DFT results

At the r²SCAN level, an H atom (neighbours Ga at 1.65 Å (which has 3 O), Zn at 1.76 Å (3 O); nearest O at 2.59 and 2.68 Å) at an O vacancy holding one H (charge 0; as H on metal; the missing O was bonded to 2 Ga and 1 Zn; nearest metals Zn at 1.7 Å, Ga at 1.9 Å, Ga at 1.9 Å, Ga at 3.1 Å and Zn at 3.3 Å) in amorphous In-Ga-Zn oxide (In:Ga:Zn = 1:2:1) (remark: not checked against measurements; a learned potential made the glass; it may ionize in a larger cell; this form is never the stable one in HSE06) shows a ¹H isotropic hyperfine coupling constant of 138 MHz, a ¹H A-tensor principal value (smallest by absolute value) of 129 MHz, a ¹H hyperfine coupling tensor principal component (intermediate in magnitude) of 131 MHz and a principal hyperfine parameter Aii of ¹H (largest in magnitude) of 154 MHz.

According to LAK on r2SCAN geometries, an H atom (neighbours Ga at 1.56 Å (which has 3 O); nearest O at 2.51 and 2.71 Å) at an O vacancy holding one H (charge 0; as H on metal; the missing O was bonded to 3 Ga; nearest metals Ga at 1.7 Å, Ga at 2.5 Å, Ga at 2.7 Å, Ga at 3.2 Å and Ga at 3.7 Å) in amorphous-phase Ga2O3 (remark: not checked against measurements; a learned potential made the glass; this form is never the stable one in HSE06) has a ¹H isotropic hyperfine coupling constant of 23.5 MHz, a ¹H A-tensor principal value (smallest by absolute value) of 21.1 MHz, a ¹H hyperfine coupling tensor principal component (intermediate in magnitude) of 21.5 MHz and a principal hyperfine parameter Aii of ¹H (largest in magnitude) of 27.9 MHz.

At the HSE06 on r2SCAN geometries level, an H atom (neighbours Ga at 1.64 Å (which has 3 O), In at 2.20 Å (5 O); nearest O at 2.59 and 2.75 Å) at an O vacancy holding one H (charge 0; as H on metal; the missing O was bonded to 1 In and 2 Ga; nearest metals Ga at 1.7 Å, Ga at 1.9 Å, In at 2.4 Å, Ga at 3.4 Å and Zn at 3.5 Å) in amorphous In-Ga-Zn oxide (In:Ga:Zn = 1:4:1) (remark: not checked against measurements; a learned potential made the glass; it may ionize in a larger cell; this form is never the stable one in HSE06) shows a ¹H isotropic hyperfine coupling constant of 98 MHz, a ¹H A-tensor principal value (smallest by absolute value) of 92.0 MHz, a ¹H hyperfine coupling tensor principal component (intermediate in magnitude) of 94.0 MHz and a principal hyperfine parameter Aii of ¹H (largest in magnitude) of 110 MHz.

At the HSE06 on r2SCAN geometries level, an H atom (neighbours In at 1.76 Å (which has 3 O), Zn at 2.09 Å (4 O); nearest O at 2.40 and 2.58 Å) at an O vacancy with one H 2.7 Å away (charge 0; as H on metal; the missing O was bonded to 2 In and 1 Zn; the metals nearest to the vacant site are In at 1.7 Å, Zn at 2.1 Å, In at 2.2 Å, In at 3.1 Å and Zn at 3.7 Å) in amorphous In-Zn oxide (In:Zn = 1:1) (remark: not checked against measurements; a learned potential made the glass; this form is never the stable one in HSE06) shows a ¹H isotropic hyperfine coupling constant of 229 MHz, a ¹H A-tensor principal value (smallest by absolute value) of 227 MHz, a ¹H hyperfine coupling tensor principal component (intermediate in magnitude) of 230 MHz and a principal hyperfine parameter Aii of ¹H (largest in magnitude) of 230 MHz.

At the HSE06 on r2SCAN geometries level, an H atom (neighbours Ga at 1.68 Å (which has 2 O), In at 1.94 Å (5 O); nearest O at 2.69 and 2.74 Å) at an O vacancy holding one H (charge 0; as H on metal; the missing O was bonded to 2 In and 1 Ga; nearest metals Ga at 1.7 Å, In at 2.0 Å, In at 2.4 Å, Ga at 3.3 Å and Zn at 3.4 Å) in a-InGaZnO4 model prepared by cooling at 3 K/ps (remark: not checked against measurements; a learned potential made the glass; it may ionize in a larger cell; this form is never the stable one in HSE06) shows a ¹H isotropic hyperfine coupling constant of 42.9 MHz, a ¹H A-tensor principal value (smallest by absolute value) of 36.3 MHz, a ¹H hyperfine coupling tensor principal component (intermediate in magnitude) of 37.3 MHz and a principal hyperfine parameter Aii of ¹H (largest in magnitude) of 55.0 MHz.

According to r²SCAN, an H atom (neighbours Ga at 1.67 Å (which has 4 O), In at 2.12 Å (4 O); nearest O at 2.55 and 2.66 Å) at an O vacancy holding one H (charge 0; as H on metal; the missing O was bonded to 1 In and 2 Ga; nearest metals Ga at 1.7 Å, In at 2.2 Å, Ga at 2.8 Å, Ga at 2.8 Å and Ga at 3.3 Å) in a-InGaZnO (In:Ga:Zn = 1:3:2) (remark: not checked against measurements; a learned potential made the glass; this form is never the stable one in HSE06) has a ¹H isotropic hyperfine coupling constant of 8.7 MHz, a ¹H A-tensor principal value (smallest by absolute value) of 6.6 MHz, a ¹H hyperfine coupling tensor principal component (intermediate in magnitude) of 6.7 MHz and a principal hyperfine parameter Aii of ¹H (largest in magnitude) of 12.7 MHz.

At the HSE06 on r2SCAN geometries level, an H atom (neighbours In at 1.81 Å (which has 4 O), In at 1.92 Å (5 O); nearest O at 2.75 and 2.85 Å) at an O vacancy holding one H (charge 0; as H on metal; the missing O was bonded to 3 In; nearest metals In at 2.1 Å, In at 2.2 Å, In at 2.8 Å, In at 3.5 Å and Zn at 3.6 Å) in amorphous In-Zn oxide (In:Zn = 1:5) (remark: not checked against measurements; a learned potential made the glass; it may ionize in a larger cell; this form is never the stable one in HSE06) shows a ¹H isotropic hyperfine coupling constant of 35.1 MHz, a ¹H A-tensor principal value (smallest by absolute value) of 31.8 MHz, a ¹H hyperfine coupling tensor principal component (intermediate in magnitude) of 32.5 MHz and a principal hyperfine parameter Aii of ¹H (largest in magnitude) of 40.9 MHz.

At the HSE06 on r2SCAN geometries level, an H atom (neighbours Zn at 1.64 Å (which has 3 O), Zn at 1.84 Å (4 O); nearest O at 2.31 and 2.56 Å) at an O vacancy with one H 3.6 Å away (charge 0; as H on metal; the missing O was bonded to 1 In, 1 Ga and 2 Zn; the metals nearest to the vacant site are In at 2.0 Å, In at 2.0 Å, Zn at 2.1 Å, Ga at 2.6 Å and Zn at 3.3 Å) in amorphous In-Ga-Zn oxide (In:Ga:Zn = 1:1:2) (remark: not checked against measurements; a learned potential made the glass; it may ionize in a larger cell; this form is never the stable one in HSE06) shows a ¹H isotropic hyperfine coupling constant of 9.7 MHz, a ¹H A-tensor principal value (smallest by absolute value) of 8.7 MHz, a ¹H hyperfine coupling tensor principal component (intermediate in magnitude) of 9.2 MHz and a principal hyperfine parameter Aii of ¹H (largest in magnitude) of 11.1 MHz.

At the LAK on r2SCAN geometries level, an H atom (neighbours Zn at 1.74 Å (which has 4 O), In at 1.94 Å (4 O); nearest O at 2.72 and 2.81 Å) at an O vacancy holding one H (charge 0; as H on metal; the missing O was bonded to 2 In, 1 Ga and 1 Zn; nearest metals Zn at 1.9 Å, Ga at 2.0 Å, In at 2.5 Å, In at 3.0 Å and In at 3.6 Å) in amorphous In-Ga-Zn oxide (In:Ga:Zn = 3:2:1) (remark: not checked against measurements; a learned potential made the glass; it may ionize in a larger cell; this form is never the stable one in HSE06) shows a ¹H isotropic hyperfine coupling constant of 89 MHz, a ¹H A-tensor principal value (smallest by absolute value) of 84.0 MHz, a ¹H hyperfine coupling tensor principal component (intermediate in magnitude) of 85.0 MHz and a principal hyperfine parameter Aii of ¹H (largest in magnitude) of 97.0 MHz.

At the HSE06 on r2SCAN geometries level, an H atom (neighbours Zn at 1.62 Å (which has 3 O), Zn at 1.68 Å (3 O); nearest O at 2.51 and 2.55 Å) at an O vacancy holding one H (charge 0; as H on metal; the missing O was bonded to 1 Ga and 2 Zn; nearest metals Zn at 1.6 Å, Zn at 2.0 Å, Ga at 2.3 Å, In at 3.1 Å and Ga at 3.4 Å) in a-InGaZnO (In:Ga:Zn = 5:1:3) (remark: not checked against measurements; a learned potential made the glass; it may ionize in a larger cell; this form is never the stable one in HSE06) shows a ¹H isotropic hyperfine coupling constant of 9.9 MHz, a ¹H A-tensor principal value (smallest by absolute value) of 9.0 MHz, a ¹H hyperfine coupling tensor principal component (intermediate in magnitude) of 9.1 MHz and a principal hyperfine parameter Aii of ¹H (largest in magnitude) of 11.5 MHz.

According to r²SCAN, an H atom (neighbours Ga at 1.66 Å (which has 3 O), Ga at 1.83 Å (3 O); nearest O at 2.61 and 2.65 Å) at an O vacancy holding one H (charge 0; as H on metal; the missing O was bonded to 3 Ga; nearest metals Ga at 1.6 Å, Ga at 2.0 Å, Ga at 2.1 Å, Zn at 3.2 Å and Zn at 3.3 Å) in Ga-Zn-O in the amorphous phase (Ga:Zn at. ratio 1:1) (remark: not checked against measurements; a learned potential made the glass; it may ionize in a larger cell; this form is never the stable one in HSE06) has a ¹H isotropic hyperfine coupling constant of 121 MHz, a ¹H A-tensor principal value (smallest by absolute value) of 108 MHz, a ¹H hyperfine coupling tensor principal component (intermediate in magnitude) of 110 MHz and a principal hyperfine parameter Aii of ¹H (largest in magnitude) of 145 MHz.

According to HSE06 on r2SCAN geometries, an H atom (neighbours Zn at 1.64 Å (which has 3 O), Zn at 1.73 Å (3 O); nearest O at 2.58 and 2.68 Å) at an O vacancy with one H 3.9 Å away (charge 0; as H on metal; the missing O was bonded to 1 In and 3 Zn; the metals nearest to the vacant site are In at 1.9 Å, Zn at 1.9 Å, In at 2.4 Å, In at 2.6 Å and Zn at 3.2 Å) in amorphous In-Zn oxide (In:Zn = 1:2) (remark: not checked against measurements; a learned potential made the glass; it may ionize in a larger cell; this form is never the stable one in HSE06) has a ¹H isotropic hyperfine coupling constant of 8.8 MHz, a ¹H A-tensor principal value (smallest by absolute value) of 7.7 MHz, a ¹H hyperfine coupling tensor principal component (intermediate in magnitude) of 7.9 MHz and a principal hyperfine parameter Aii of ¹H (largest in magnitude) of 10.7 MHz.